Computed values

Q: What does r2SCAN meta-GGA give for orthorhombic ScNiGa4 [Cmcm, #63]?
A: The g(E_F) is 0.29 per eV per atom.

Q: What does r2SCAN+rVV10 give for rhombohedral YScSbSe [R3m, #160]?
A: The g(E_F) is 0.46 per eV per atom.

Task: estimate the r2SCAN meta-GGA result for tetragonal La2MgZr [P4/mmm, #123].
Answer: g(E_F) 1.05 per eV per atom

Q: What does r2SCAN+U give for orthorhombic CuPd3O6 [Cmmm, #65]?
A: The g(E_F) is 0.033 per eV per atom.

Q: What does r2SCAN meta-GGA give for orthorhombic SrYRh2In4 [Amm2, #38]?
A: The g(E_F) is 0.49 per eV per atom.

Q: What does r2SCAN meta-GGA give for orthorhombic GdTc4Ge2 [Cmmm, #65]?
A: The g(E_F) is 0.66 per eV per atom.

Q: What does r2SCAN meta-GGA give for tetragonal Ta4CoB [P4/mcc, #124]?
A: The g(E_F) is 0.65 per eV per atom.

Q: What does r2SCAN meta-GGA give for orthorhombic La2Fe3Si5 [Ibam, #72]?
A: The g(E_F) is 0.39 per eV per atom.

Task: estimate the r2SCAN meta-GGA result for orthorhombic HoCd3 [Cmcm, #63].
Answer: g(E_F) 0.43 per eV per atom

Task: estimate the r2SCAN meta-GGA result for Cu6AuZn [P-6m2].
Answer: g(E_F) 0.29 per eV per atom

Q: What does r2SCAN meta-GGA give for orthorhombic Ag4ZnGa3 [Immm, #71]?
A: The g(E_F) is 0.26 per eV per atom.

Q: What does r2SCAN meta-GGA give for monoclinic Fe2SnSb2 [C2/c, #15]?
A: The g(E_F) is 0.62 per eV per atom.